DFT results

elementary step CH$_{3}$CH$_{2}$CH$_{2}$* + * → CH$_{3}$CHCH$_{2}$* + H* on TaSi$_{2}$(10$\bar{1}$2) with Si termination by r2SCAN+rVV10//rev-vdW-DF2 (remark: not checked against measurements) => reaction energy relative to isolated adsorbed species, without coadsorbate interactions 0.23 eV
diamond cubic Si (space group Fd-3m), B on Si's site next to N on Si's site, in its lowest form at each charge by HSE06 hybrid DFT (remark: a charge isn't stable at this strain) => change in defect formation energy at +2% biaxial strain in the (001) plane, most favorable orientation, charge state -1, Fermi level at the VBM 268 meV
Ti-doped polar orthorhombic Hf$_{0.5}$Zr$_{0.5}$O$_{2}$ (Pca2₁) with Ti on 6.25% of cation sites, uniform switching through the tetragonal structure, (111) film, ε$_{biax}$ = +3%, one quasirandom Hf$_{15}$Zr$_{15}$Ti$_{2}$O$_{64}$ cell by r2SCAN+rVV10 => average displacement of the anions with respect to the cations 0.441 Å, effective charge per anion over the polarization reversal path -1.93 e
gas-phase dissociative electron attachment e⁻ + Si(OMe)2 → Si(OMe)⁻ + OCH3 by PBE0-D3(BJ)//ωB97X-D3(BJ) (remark: not checked against measurements) => 0 K thermochemical limit for the reaction 3.97 eV
B2 RuAl, rhenium-for-aluminum substitution (ReAl) by r2SCAN meta-GGA (remark: not checked against measurements) => triply degenerate eigenvalue of the elastic dipole tensor (> 0 for dilatation of the crystal) 3.4 eV
aqueous-phase reaction of two molecules of HF with the Si model cluster Si(SiH$_{3}$)$_{2}$(OH)-SiH$_{3}$ that breaks the Si–Si bond, 1 M pre-complexed etchant, +3 explicit H2O, associative route, alternative to the lowest route found by ωB97M-V/C-PCM//B3LYP-D4 (remark: this method missed its lab check) => activation free energy at 25 °C (largest rise from the reactants or any earlier minimum) 122.1 kJ mol⁻¹
normal O site near the interface of an amorphous Al$_{2}$O$_{3}$ film on amorphous InGaZn$_{4}$O$_{7}$, 6.7 Å into the amorphous InGaZn4O7 from interface 2, total charge +1, reaction: O-H → H on another O, sought towards the channel's middle by HISS + transition-state theory with a kT/h prefactor (remark: one path at one site in one model; the products have a lower arrangement; not checked against measurements) => log10 of the ZPE-corrected reverse rate constant in s⁻¹ at 125 °C 7.9, log10 of the ZPE-corrected reverse rate constant in s⁻¹ at 400 °C 10.2
reaction Rh(acac)3* + H* → Rh(acac)2* + Hacac* on Si-terminated MnP-type RhSi(011) (axes b < a < c), Hacac: acetylacetone (enol), acac: acetylacetonate by optB88-vdW//rev-vdW-DF2 (remark: this method puts whole depositions too far uphill) => reaction energy relative to isolated adsorbed species, without coadsorbate interactions -2.79 eV
Be–C pair (neutral atoms, isolated), for the lowest-energy unrestricted determinant found by scalar-relativistic ωB97M-V (remark: unlike r2SCAN's) => number of excess majority-spin electrons at a distance of 1.4 Å 2
α-cristobalite SiO$_{2}$(101) terminated by 4.9 non-geminal single silanol groups per nm², reaction O-Zr(NEtMe)3* + NH3 → O-Zr(NH2)(NEtMe)2* + HNEtMe (co-reactant's ligand exchange; following O-H* + Zr(NEtMe)4 → O-Zr(NEtMe)3* + HNEtMe; the grafted Zr is bonded to one O and one OH of the surface), surface supercell of 1.63 nm² by transition-state theory on rev-vdW-DF2//r2SCAN+rVV10 (remark: r2SCAN+rVV10 missed its lab check on barriers; a lower path may exist; the products lie above the transition state) => log10 of the surface reaction rate constant in s⁻¹, starting from the adsorbed state, at 300 °C 7.3, log10 of the surface reaction rate constant in s⁻¹, starting from the adsorbed state, at 400 °C 8.1
In-Ga-Zn oxide (amorphous, 2:1:3 metal atomic ratio), In atom (bonded to 4 O and 1 H; to 5 O without the defect; 1.79 Å from the defect) at an O vacancy holding one H (charge +1; as H on metal; the missing O was bonded to 2 In and 2 Zn; nearest metals In at 1.9 Å, Zn at 1.9 Å, In at 2.4 Å, Zn at 2.4 Å and Zn at 3.7 Å) by HSE06 on r2SCAN geometries (remark: such values missed their lab check, which had only other elements; a learned potential made the glass) => ¹¹⁵In C_Q -283 MHz
[La(NO$_{3}$)(H$_{2}$O)$_{7}$]2+ cation in aqueous media, square antiprismatic, singlet, ligand bound by 1 O; ligand, in any protonation state: nitrate by ωB97M-V/SMD//B3LYP-D4 with no outer waters => Wiberg bond index (WBI) for La–O(ligand) 0.27, WBI_min(La–OH2) 0.26, La–H₂O Wiberg bond order (highest value) 0.27